Simulation summary

When a W atom (in C4O4W; bonded to 4 C and O, and to 2 Mo of the surface) of the adsorbed product of the step W(CO)5* → W(CO)4* + CO* (earlier: W(CO)6 dissociates at its bond to CO) on uncovered (110) face of molybdenum (0.89 nm⁻² coverage) is calculated with RPBE ΔSCF on r²SCAN+rVV10 geometries (remark: its lab check passed, but had no case like this; its calibration, in a metal, may not carry over; the product may have lower forms; less sure for a transition metal in a compound), the binding energy of the W 4f7/2 photoemission line (zero at the Fermi level, calibrated using one measured line) is 31.62 eV. When a W atom (bonded to 6 Cl) of gaseous tungsten hexachloride (WCl6) (one molecule in free space) is calculated with HSE06 ΔSCF on r²SCAN+rVV10 geometries (remark: its lab check passed, but lacked some of these elements; its calibration, in a metal, may not carry over; functionals disagree widely; less sure for a transition metal in a compound), the E<sub>B</sub>(W 4f7/2) (E<sub>vac</sub> = 0, calibrated to one experimental line) is 43.82 eV. When a W atom (bonded to 14 W at 2.71 to 3.20 Å; 4.4 Å into the electrode from the electrode's outer plane) in a stack of W(110)/a-HfO<sub>2</sub>/W(110) is calculated with r²SCAN ΔSCF (remark: atoms' shifts narrowly missed their lab check; one small model of the interface; the stack has a lower, rebuilt form), the tungsten 4f7/2 photoelectron binding energy E<sub>b</sub> below the Fermi level, calibrated to one experimental reference line is 31.07 eV and the E<sub>B</sub>(W 4f) − mean E<sub>B</sub>(W 4f, electrode interior) is -0.01 eV. We ran RPBE ΔSCF on r²SCAN+rVV10 geometries on a surface W atom (bonded to 10 W, and to Si of the adsorbate; level with the adsorbate-free surface's top heavy atom) beside reacted Si2Cl6 (split into ClSi (on W), Cl2Si (on W) and 3 × Cl (on W)) on uncovered (110) face of tungsten (0.88 nm⁻² coverage) (remark: its lab check passed, but had no case like this; other products may be lower) and found that its binding energy of the W 4f7/2 photoemission line (zero at the Fermi level, calibrated using one measured line) is 31.09 eV and its W 4f7/2 CLS relative to the substrate component is -0.31 eV. When a W atom (in F5W; bonded to 5 F, and to N of the surface) of the adsorbed product of the step N-H* + WF6 → N-WF5* + HF on (0001)-oriented β-Si<sub>3</sub>N<sub>4</sub> with surface concentrations of 6.0 × 10¹⁴ NH<sub>2</sub>/cm² and 6.0 × 10¹⁴ NH/cm² (0.67 nm⁻² coverage) is calculated with HSE06 ΔSCF on r²SCAN+rVV10 geometries (remark: its lab check passed, but had no case like this; its calibration, in a metal, may not carry over; the product may have lower forms; less sure, as electrons probably drifted into a level that the hole pulls down; functionals disagree widely; less sure for a transition metal in a compound), the W 4f7/2 BE (vs. E<sub>vac</sub> of the adsorbate-free surface, one-point calibration to experiment) is 39.95 eV. When a W atom (bonded to 5 Cl, and to Ni of the surface) of intact adsorbed WCl5 on bare, unpassivated (110) NiAl (1.08 nm⁻² coverage) is calculated with r²SCAN ΔSCF on r²SCAN+rVV10 geometries (remark: its lab check passed, but had no case like this; its calibration, in a metal, may not carry over; about the mean of a spin-split line; may include a change of magnetic state; less sure for a transition metal in a compound), the binding energy of the W 4f7/2 photoemission line (zero at the Fermi level, calibrated using one measured line) is 32.09 eV. When a W atom (in F5W; bonded to 5 F, and to O of the surface) of the adsorbed product of the step O-H* + WF6 → O-WF5* + HF on hydroxylated α-Al2O3(0001), with 15.3 bridging OH per nm² (coverage 0.73 per nm²) is calculated with PBEsol ΔSCF on r²SCAN+rVV10 geometries (remark: its lab check passed, but had no case like this; its calibration, in a metal, may not carry over; the product may have lower forms; less sure, as electrons probably drifted into a level that the hole pulls down; functionals disagree widely; less sure for a transition metal in a compound), the W 4f7/2 BE (vs. E<sub>vac</sub> of the adsorbate-free surface, one-point calibration to experiment) is 40.60 eV. When a W atom (in F4W; bonded to 4 F, and to 2 O of the surface) of the adsorbed product of the step O-H* + O-WF5* → (O)2WF4* + HF (earlier: WF6 binds at O-H and loses F as HF) on amorphous SiO<sub>2</sub> surface at a coverage of 4.1 OH per nm² (0.69 nm⁻² coverage) is calculated with HSE06 ΔSCF on r²SCAN+rVV10 geometries (remark: its lab check passed, but had no case like this; one small patch, and a learned potential made the glass; the surface is metastable, as it has a lower form; its calibration, in a metal, may not carry over; the product may have lower forms; less sure, as electrons probably drifted into a level that the hole pulls down; functionals disagree widely; less sure for a transition metal in a compound), the W 4f7/2 BE (vs. E<sub>vac</sub> of the adsorbate-free surface, one-point calibration to experiment) is 44.41 eV. We ran PBEsol ΔSCF on r²SCAN+rVV10 geometries on a W atom (bonded to 6 C) of intact adsorbed W(CO)6 on unpassivated silicon (100) in the p(2×2) tilted-dimer structure (0.85 nm⁻² coverage) (remark: its lab check passed, but had no case like this; its calibration, in a metal, may not carry over; at best metastable, as a reacted form is lower; less sure for a transition metal in a compound) and found that its W 4f7/2 BE (vs. E<sub>vac</sub> of the adsorbate-free surface, one-point calibration to experiment) is 36.61 eV.